First-principles data

* LaScAl (P4/nmm, no. 129): r²SCAN Fermi-level DOS projected onto La 5d orbitals (per eV per La atom) 1.08, Fermi-level DOS projected onto La 4f orbitals (per eV per La atom) 0.12, Fermi-level DOS projected onto Sc 3d orbitals (per eV per Sc atom) 0.46, Fermi-level DOS projected onto Al 3p orbitals (per eV per Al atom) 0.30
* Tm6UO12 (R-3, no. 148): HSE06 (remark: 4f levels left out) calculated electronic band gap 3.72 eV
* MgTi4InN2 (P-6m2, no. 187): r²SCAN second-order elastic constant C11 250 GPa, second-order elastic constant C12 49.3 GPa, second-order elastic constant C13 72.9 GPa, second-order elastic constant C33 235 GPa, second-order elastic constant C44 81.3 GPa
* Pt6CuSb (P4/mmm, no. 123): r²SCAN interband imaginary permittivity ε″ at 3 eV 18, interband imaginary permittivity ε″ at 5 eV 6.2